1. rock-salt InAs [Fm-3m], (110) surface, 16.0 Å film: GGA-PBEsol γ_surf 0.64 J m-2 [measured: InAs (F-43m): surface energy 0.43 J/m² (single crystal, (110) face, indentation)]
2. orthorhombic Ta5NbW6 [Immm], neutral Ta vacancy (V_Ta) (site 1 of 3), 24-atom cell, from the pure elements: r2SCAN meta-GGA ΔEf 5.17 eV
3. AgCuGa4 [P4/mmm], (101) surface, 13.7 Å film: r2SCAN meta-GGA (remark: doubtful: the cells may differ in a second way, such as a distortion that only some of them made, so their differences needn't come from the stated change) γ_surf 0.84 J m-2
4. Au4Zn3In [Pmma], Cd substituting for In, 1 in 4: r2SCAN meta-GGA (remark: doubtful) density of states within about 0.4 eV of the Fermi energy 0.217 states/eV per atom
5. tetragonal HfPd5Al [P4/mmm]: GGA-PBEsol formation energy -0.80 eV atom⁻¹
6. Be2Ge2P3As [C2], Ga substituting for Be, 1 in 8: rSCAN theoretical max. energy gap near EF 1.034 eV, theoretical occupied-unoccupied gap 0.000 eV
7. α-cristobalite GeO2: HISS theoretical direct band gap 6.628 eV [measured: GeO2 (rutile, P42/mnm): band gap 4.68 eV]
8. Ti2VC [P63/mmc], (11-20) surface, 4.4 Å film: HSEsol density of states within about 0.2 eV of the Fermi energy 0.355 states/eV per atom
9. scheelite ScVO4, (001) surface, 13.2 Å film: GGA-PBEsol E_vac − E_CBM 5.36 eV
10. cubic YScIrNi [F-43m], (110) surface, 4.6 Å film: HISS work function Φ 3.01 eV
11. rhombohedral Mg3Zr2 [R-3m], (10-11) surface, 11.0 Å film: EAM (force field) γ_surf 0.98 J m-2
12. rhombohedral Ti4BiSb3 [R3]: HSE06 hybrid DFT formation energy -0.47 eV atom⁻¹
13. hexagonal Hf6VAs2 [P-62m]: GGA-PBEsol K0 136 GPa
14. rhombohedral Ti4Ru [R-3m], (10-10) surface, 6.4 Å film: GGA-PBEsol γ_surf 2.49 J m-2
15. RbInMo2O8 [P-3m1], neutral Mo vacancy, 36-atom cell: r²SCAN+rVV10 theoretical max. energy gap near EF 2.048 eV, theoretical occupied-unoccupied gap 2.048 eV
16. tetragonal SrNiGe3 [I4mm], (100) surface, 4.3 Å film: rev-vdW-DF2 work function Φ 4.00 eV